DFT results

Task: estimate the RPBE//rev-vdW-DF2 result for the dissociation of adsorbed CH3CH(CH3)OH into CH3CH(CH2)OH* and H* on Ru(0001) bearing 1.3 hexafluoroacetylacetonate per nm² (1.59 nm² cell, hfac: hexafluoroacetylacetonate) (remark: any barrier to entering the layer is left out).
Answer: apparent activation energy relative to the gas-phase reactant 0.59 eV

Task: estimate the rev-vdW-DF2 result for scission of SiH3CH3* into CH3* and SiH3* on Si-terminated TiSi2 (111) in the C54 structure, precovered with 10.3 Cl atoms per nm² (1.36 nm² surface supercell) (remark: this method missed its lab check on clean surfaces' barriers; the layer has a lower arrangement that the search missed; the barrier may be too high, as the path starts above the reactants' lowest state; the surface itself rearranges; counts from the reactant's rearranged layer; the top may be too high, as its layer is in a higher form than the reactant's; may include a further rebuilding of the surface).
Answer: apparent activation energy relative to the gas-phase reactant 2.47 eV

Task: estimate the RPBE//rev-vdW-DF2 result for the reaction Al(dmap)(CH3)2* → Al(CH3)2* + dmap* on Cu(111) (dmap: 1-dimethylamino-2-propoxide) (remark: DFT didn't follow the whole path).
Answer: apparent activation energy relative to the gas-phase reactant 2.02 eV

Q: What does RPBE//rev-vdW-DF2 give for the reaction Sc(acac)3* → Sc(acac)2* + acac* on Al/Sc-terminated Al3Sc(111) precovered with 1.5 acac per nm² (2.03 nm² cell, acac: acetylacetonate) (remark: the saddle has no imaginary mode on a rigid slab; DFT didn't follow the whole path)?
A: The apparent activation energy relative to the gas-phase reactant is 2.21 eV and the change in transition-state energy from the clean surface, with both energies relative to the gas is 1.26 eV.

Task: estimate the RPBE//rev-vdW-DF2 result for the elementary step SiHCl3* → SiCl3* + H* on the Si termination of NbSi2(10-12) at 9.1 nm⁻² Cl precoverage (1.53 nm² surface supercell) (remark: the layer has a lower arrangement that the search missed; the surface itself rearranges; counts from the reactant's rearranged layer; the top may be too high, as its layer is in a higher form than the reactant's; the search may have missed a lower arrangement of the layer; may include a further rebuilding of the surface).
Answer: apparent activation energy relative to the gas-phase reactant 3.09 eV

Task: estimate the RPBE//rev-vdW-DF2 result for the reaction MoO2I2* → MoOI2* + O* on Mo(110) precovered with 10.7 NH per nm² (1.12 nm² cell) (remark: the saddle has no imaginary mode on a rigid slab; the layer rearranges into a higher form than its reference, and a lower one may exist).
Answer: apparent activation energy relative to the gas-phase reactant -0.31 eV and change in transition-state energy from the clean surface, with both energies relative to the gas 3.32 eV

Task: estimate the optB88-vdW//rev-vdW-DF2 result for the TaI5* → TaI4* + I* step on Si-terminated TaSi2(10-12) at a CH3 precoverage of 6.5 nm⁻² (1.53 nm² surface supercell) (remark: the same calculation in rev-vdW-DF2 missed its lab check on clean surfaces' barriers; the surface itself rearranges; any barrier to entering the layer is left out).
Answer: apparent activation energy relative to the gas-phase reactant -0.89 eV

Task: estimate the RPBE//rev-vdW-DF2 result for SiH3Cl(ads) → SiH3(ads) + Cl(ads) on Si-terminated tetragonal MoSi2(112), CO-precovered at 9.7 nm⁻² (1.24 nm² surface supercell) (remark: the layer has a lower arrangement that the search missed; the surface itself rearranges; counts from the reactant's rearranged layer; the top may be too high, as its layer is in a higher form than the reactant's; may include a further rebuilding of the surface; only an estimate, as no saddle converged).
Answer: apparent activation energy relative to the gas-phase reactant 3.24 eV

Q: What does RPBE//rev-vdW-DF2 give for the reaction Ir(Me-amd)(CO)2* → Ir(CO)2* + Me-amd* on Ir(111) precovered with 5.6 NH per nm² (1.61 nm² cell, Me-amd: N,N'-dimethylacetamidinate) (remark: the layer has a lower arrangement that the search missed; the layer rearranges into a higher form than its reference, and a lower one may exist; the search may have missed a lower arrangement of the layer)?
A: The apparent activation energy relative to the gas-phase reactant is 0.78 eV and the change in transition-state energy from the clean surface, with both energies relative to the gas is 1.43 eV.

Task: estimate the optB88-vdW//rev-vdW-DF2 result for the TaBr5* → TaBr4* + Br* step on Al-terminated Al3Ta(110) at a CH3CH(CH2)CH3 precoverage of 3.6 nm⁻² (1.4 nm² surface supercell) (remark: the same calculation in rev-vdW-DF2 missed its lab check on clean surfaces' barriers; the layer rearranges into a higher form than its reference, and a lower one may exist; any barrier to entering the layer is left out).
Answer: apparent activation energy relative to the gas-phase reactant -0.25 eV

Task: estimate the r2SCAN+rVV10//rev-vdW-DF2 result for the reaction Si3H8* → SiH3SiHSiH3* + H* on Si-terminated tetragonal WSi2(112) precovered with 14.5 F per nm² (1.24 nm² cell) (remark: the same calculation in rev-vdW-DF2 missed its lab check on clean surfaces' barriers; the layer has a lower arrangement that the search missed; the surface itself rearranges; counts from the reactant's rearranged layer; the top may be too high, as its layer is in a higher form than the reactant's; may include a further rebuilding of the surface).
Answer: apparent activation energy relative to the gas-phase reactant 0.15 eV and change in transition-state energy from the clean surface, with both energies relative to the gas 0.36 eV

Task: estimate the r2SCAN+rVV10//rev-vdW-DF2 result for BH3* → BH2* + H* on acac-precovered Rh(111) (1.9 acac/nm²) (1.57 nm² cell, acac: acetylacetonate) (remark: the same calculation in rev-vdW-DF2 missed its lab check on clean surfaces' barriers; any barrier to entering the layer is left out; the slab's lower magnetic state isn't used).
Answer: apparent activation energy relative to the gas-phase reactant -2.79 eV

Task: estimate the optB88-vdW//rev-vdW-DF2 result for the elementary step NiCl2* → NiCl* + Cl* on the Si termination of NiSi2(111) at 7.8 nm⁻² H precoverage (1.15 nm² surface supercell) (remark: the same calculation in rev-vdW-DF2 missed its lab check on clean surfaces' barriers; the layer rearranges into a higher form than its reference, and a lower one may exist).
Answer: apparent activation energy relative to the gas-phase reactant -1.92 eV and change in transition-state energy from the clean surface, with both energies relative to the gas 1.17 eV

Q: What does optB88-vdW//rev-vdW-DF2 give for the reaction SiH3Cl* → SiH2Cl* + H* on Ni/Si-terminated NiSi(111) precovered with 7.8 Ni per nm² (1.16 nm² cell) (remark: the same calculation in rev-vdW-DF2 missed its lab check on clean surfaces' barriers; the saddle is mainly another motion than the bond's breaking)?
A: The apparent activation energy relative to the gas-phase reactant is -1.33 eV.

Task: estimate the rev-vdW-DF2 result for dissociation of adsorbed HCl into Cl and H on the mixed Al/Rh-terminated (110) surface of RhAl at a precoverage of 6.9 Cl per nm² (1.01 nm² surface supercell) (remark: this method missed its lab check on clean surfaces' barriers; any barrier to entering the layer is left out).
Answer: apparent activation energy relative to the gas-phase reactant -0.05 eV

Task: estimate the rev-vdW-DF2 result for the reaction AlH3(N(CH3)3)* → AlH2(N(CH3)3)* + H* on Al-terminated θ-CuAl2(001) precovered with 21.9 Cu per nm² (1.46 nm² surface supercell) (remark: this method missed its lab check on clean surfaces' barriers; the layer has a lower arrangement that the search missed; the surface itself rearranges; counts from the reactant's rearranged layer; the layer is metastable).
Answer: apparent activation energy relative to the gas-phase reactant -2.48 eV and change in transition-state energy from the clean surface, with both energies relative to the gas -1.38 eV